{"formula": "Nb2ZnSr3O9", "sg": "P-3m1, No. 164", "xc": "r²SCAN", "energy of formation [eV per atom]": -3.05}
{"formula": "Co16MoFe", "sg": "C2/m, No. 12", "xc": "PBEsol", "volume [Å³ per atom]": 10.6}
{"formula": "AlNiCoNb", "sg": "F-43m, No. 216", "case": "(110)-oriented surface, 10.4-Å-thick slab", "xc": "PBEsol", "net moment [μB per atom]": 0.05}
{"formula": "Ta2WVS8", "sg": "P-6m2", "case": "P substituting for S (site 4 of 4), 1 in 24", "xc": "r2SCAN+D3(BJ)", "remark": "doubtful", "spin polarisation near the Fermi level [%]": -4.39, "net spin moment of the cell [μB]": 3.787}